## AuZr4Ge (space group #124), Bi replacing Ge (Bi_Ge), 1-in-4 replacement
r²SCAN results
density of electronic states g(E) within roughly 0.4 eV on either side of the Fermi level: 0.835 states/eV per atom

## AlPt9La3B2 (space group #164), Sr replacing La (Sr_La) (6-fold site), 1-in-6 replacement
r²SCAN results
density of electronic states g(E) within roughly 0.4 eV on either side of the Fermi level: 0.223 states/eV per atom

## CuZr2P (space group #38)
HSE06 results
density of electronic states g(E) within roughly 0.4 eV on either side of the Fermi level: 0.449 states/eV per atom

## NiTi3Zr3Sb2 (space group #157), neutral Ti-site vacancy (V_Ti), 27-atom simulation cell
HSE06 results
density of electronic states g(E) within roughly 0.4 eV on either side of the Fermi level: 0.604 states/eV per atom

## SnIn3Zn4Ba2 (space group #115), Al replacing Zn (Al_Zn) (site 2 of 3), 1-in-16 replacement
vdW-DF3-opt1 results
density of electronic states g(E) within roughly 0.4 eV on either side of the Fermi level: 0.426 states/eV per atom

## Ag4LaMg5 (space group #123)
TM results
density of electronic states g(E) within roughly 0.4 eV on either side of the Fermi level: 0.458 states/eV per atom

## GaGeSb (space group #166), neutral H interstitial (H_i), 24-atom simulation cell
HSE06 results
density of electronic states g(E) within roughly 0.4 eV on either side of the Fermi level: 0.152 states/eV per atom

## AlZn4Au3Ca2 (space group #21), Cd replacing Zn (Cd_Zn) (site 1 of 3), 1-in-12 replacement
HSE06 results
density of electronic states g(E) within roughly 0.4 eV on either side of the Fermi level: 0.353 states/eV per atom

## Ca4PtBiO (space group I4mm), neutral Bi vacancy, 35-atom cell
GGA-PBEsol results
density of electronic states g(E) within roughly 0.4 eV on either side of the Fermi level: 0.374 states/eV per atom

## Rh3W (space group #194), Cu replacing W (Cu_W), 1-in-6 replacement
r²SCAN results
density of electronic states g(E) within roughly 0.4 eV on either side of the Fermi level: 0.795 states/eV per atom

## WUC2 (space group #62)
SG4 results
density of electronic states g(E) within roughly 0.4 eV on either side of the Fermi level: 0.960 states/eV per atom

## CsCl-type cobalt monosilicide (space group #221), Mo replacing Co (Mo_Co), 1-in-16 replacement
GGA-PBEsol results
density of electronic states g(E) within roughly 0.4 eV on either side of the Fermi level: 0.626 states/eV per atom
DOS spin polarization near E_F: -27.19 %
total magnetization of the cell: 7.131 μB
largest single-site spin moment (m_max): 0.781 μB